Calculated properties

According to HSE06 on r2SCAN geometries, an O atom (bonded to 1 In, 1 Ga and 2 Zn; 3.14 Å from the defect) at an O vacancy (charge +2; the missing O was bonded to 1 In and 3 Zn; nearest metals Zn at 2.0 Å, Zn at 2.1 Å, In at 2.3 Å, Zn at 2.6 Å and In at 3.2 Å) in amorphous InGaZnO4 (remark: such values missed their lab check; a learned potential made the glass) has a quadrupole coupling C_Q of ¹⁷O of -2.28 MHz.